Simulation summary

[HSE06-D3(BJ)//r2SCAN+rVV10] a-SiO2 slab with 4.1 surface OH per nm², reaction O-[C3H9Si]* + HfCp2Me2 → O-Hf(C5H5)2Me* + [C3H9Si]Me (HfCp2Me2 = bis(cyclopentadienyl)dimethylhafnium) at a full inhibitor layer of (dimethylamino)trimethylsilane (bound by SiMe3(NMe2) + H* → SiC3H9* + C2H7N; 2.8 per nm²), less one molecule per cell,, 1.45 nm² surface unit cell (remark: not checked against measurements; one patch of a glass that a learned potential made; the separated products may be too high; the slab has a lower form): reaction energy (from the separated reactants to the separated products) = -0.71 eV
[hybrid DFT (HSE06)] HfZrO4 [#2], boron atom occupying an oxygen lattice site (B(O)), ordered alloy, Wyckoff position 2i with 1 Hf, 2 Zr and 1 O neighbors at an average distance of 2.20 Å (remark: a further charge may be stable): highest stable charge = 5 e, lowest stable charge = -3 e